First-principles data

compound & case & theory & result \\
\hline
third transition state in the aqueous cleavage of the Si-O bond of Si(NH2)2(OH)-OSiH3 (a cluster model of silicon oxynitride) by two HF & 3 further explicit waters, etchant at 1 mol/L, its parts already together, associative path; at this point: Si-O forms and H transfer & B3LYP-D4/C-PCM & Si–O(leaving group) distance 1.655 Å; imaginary frequency magnitude 63 cm⁻¹; r(Si–O, forming) 2.689 Å; angle between the forming bond and the leaving-group bond 80 deg \\
the second transition state in the aqueous cleavage of the Si-O bond of Si(OH)3-OGe(OH)3 (a cluster model of SiGe's oxide) by two HF & 3 further explicit waters, etchant at 1 mol/L, its parts already together, associative path; at this point: Si-O breaks and H transfer & B3LYP-D4/C-PCM & Si–O(leaving group) distance 2.308 Å; imaginary frequency magnitude 124 cm⁻¹ \\
aqueous Si–O cleavage intermediate of Si(OSiH₃)(OH)₂-OSiH₃ (cluster model for SiO₂) with OH⁻ as the attacking species & 6 further explicit waters, etchant at 1 mol/L, associative path; at this point: adduct & B3LYP-D4/C-PCM & Si–O(leaving group) distance 1.799 Å \\
first transition state in the aqueous cleavage of the Si-O bond of SiF3-OSn(OH)3 (a cluster model of a silicate of Sn) by H3PO4 & 3 further explicit waters, etchant at 1 mol/L, associative path; at this point: Si-O forms & B3LYP-D4/C-PCM & Si–O(leaving group) distance 1.572 Å; imaginary frequency magnitude 65 cm⁻¹; r(Si–O, forming) 2.454 Å; angle between the forming bond and the leaving-group bond 84 deg \\
the second intermediate in the aqueous cleavage of the Si-O bond of Si(OH)2F-OSiH3 (a cluster model of SiO2) by OH⁻ & 6 further explicit waters, etchant at 1 mol/L, associative path; at this point: adduct & B3LYP-D4/C-PCM & Si–O(leaving group) distance 1.660 Å \\
first transition state (TS1) along the pathway by which H₃PO₄ breaks the Si–O bond of Si(OH)₃-OSi(OSiH₃)₃ (a cluster representing SiO₂) in water & 3 further explicit waters, etchant at 1 mol/L, associative path; at this point: Si-O forms & B3LYP-D4/C-PCM & Si–O(leaving group) distance 1.665 Å; imaginary frequency magnitude 97 cm⁻¹; r(Si–O, forming) 2.112 Å; angle between the forming bond and the leaving-group bond 85 deg \\
second transition state in the aqueous cleavage of the Si-O bond of Si(OH)-O at a corner of the cage Si4O6, whose other corners bear H (a cluster model of SiO2) by H3PO4 & 3 further explicit waters, etchant at 1 mol/L, associative path; at this point: Si-O breaks and H transfer & B3LYP-D4/C-PCM & Si–O(leaving group) distance 2.166 Å; imaginary frequency magnitude 213 cm⁻¹ \\
intermediate 1 in the scission of the Si-O bond of SiO₂ (cluster model SiF₃-OSiH₃) by the HF₂⁻ anion in an aqueous medium & 2 further explicit waters, etchant at 1 mol/L, associative path; at this point: adduct & B3LYP-D4/C-PCM & Si–O(leaving group) distance 1.663 Å \\
intermediate in the aqueous cleavage of the Si-O bond of Si(OH)3-OGe(OH)3 (a cluster model of SiGe's oxide) by H2PO4⁻ & 3 further explicit waters, etchant at 1 mol/L, associative path; at this point: adduct & B3LYP-D4/C-PCM & Si–O(leaving group) distance 1.678 Å \\
second TS in the Si-O bond-breaking reaction of the SiO₂ model cluster Si(OSiH₃)₂(OH)-OH with H₂F₃⁻(aq) & 3 further explicit waters, etchant at 1 mol/L, associative path; at this point: Si-O breaks & B3LYP-D4/C-PCM & Si–O(leaving group) distance 2.238 Å; imaginary frequency magnitude 105 cm⁻¹ \\